Compound	Space group	Functional	Remark	Result
PTe₁₆Se₇O₅₆	#8	HSE06+D3	-	E_form -0.88 eV atom⁻¹
DyCoSi	Pnma	DFT (r2SCAN)	4f moments left out	maximum on-site magnetic moment 1.05 μ_B; μ_0M_s 0.00 T; modulus of the electron spin polarization P(EF) 0.00 %; energetic preference for ferromagnetism over the lowest-lying alternative ordering -35 meV per magnetic atom
Ti₃Rh₂Cd₃ intermetallic	#123	DFT (r2SCAN)	-	volumetric mass density 8.23 g/cc; formation energy ΔEcp relative to the most competing phases 32 meV per atom; atomisation energy per atom 3.94 eV atom⁻¹; DOS(EF) 0.43 per eV per atom
ZrNb₃N₄ (zirconium niobium nitride)	#187	DFT (r2SCAN)	-	volumetric mass density 7.90 g/cc; formation energy ΔEcp relative to the most competing phases 136 meV per atom; atomisation energy per atom 6.87 eV atom⁻¹; DOS(EF) 0.42 per eV per atom